Task: estimate the HSE03 result for cubic W3Fe (Fm-3m, No. 225).
Answer: net magnetic moment μ 0.60 Bohr magnetons per atom

Task: estimate the DFT (r2SCAN) result for hexagonal SnAl5Ag12 (P-62m, No. 189).
Answer: calculated band gap 0.00 eV

Task: estimate the DFT (r2SCAN) result for CsCl-type InRh ((110) biaxial strain, ε = -0.5%).
Answer: DOS within ~0.2 eV of E_F 0.573 states/eV per atom, average Fermi velocity 3.956 10⁵ m/s, strain energy 0.588 meV atom⁻¹ and mean in-plane stress (negative in compression) -1.194 GPa

Task: estimate the DFT-LDA result for rhombohedral AlZnAsSe (R3m, No. 160).
Answer: calculated band gap 1.23 eV